First-principles data

Compound  Symmetry  Case  Theory  Result
Mo2VReTe8  Imm2  biaxial ε_∥ = +2%, (010) plane  r²SCAN+rVV10  longest distance from Re to its first shell of neighbours 2.708 Å; strain normal to the (010) plane -1.084 %
Mo3ReS6Te2  Imm2  -  r²SCAN+D3(BJ)  longest distance from Re to its first shell of neighbours 2.407 Å